DFT results

| formula | symmetry | case | theory | calculated E_gap [eV] | lab value |
|---|---|---|---|---|---|
| Sn4Si3C | P3m1 | - | HSE | 0.0 | - |
| AlIn2LuSe6 | #146 | - | r²SCAN | 1.2 | - |
| TiRuCu4 | F-43m | - | HSE12 | 0.0 | - |
| ZnTlAs3O6 | R3 | - | HSE03 | 3.7 | - |
| Zr2VIn3 | R-3m | - | AM05 | 0.0 | - |
| OsGa3 | P42/mnm | -1.2% biaxial strain in the (001) plane | Hartree-Fock+SOC | 5.7 | - |
| Hg3Te4Zn | #6 | -3.6% uniaxial strain along [100], other dimensions held | AM05 | 0.0 | - |
| Ga2SSe | #160 | -1% uniaxial strain along [1-100] | DFT-LDA | 1.0 | - |
| NbRh | #123 | +0.8% biaxial strain in the (100) plane | HSE | 0.0 | unstrained NbRh (L1_0, P4/mmm): band gap = 0 eV (a metal, no gap) |
| As5Ga8Sb3 | #160 | - | optPBE-vdW | 0.0 | - |
| As2Os3 | #164 | +1.5% shear strain between [0001] and [11-20] | HSE | 0.0 | - |
| CsNaCd2Sb2 | P-3m1 | - | HSE | 0.3 | - |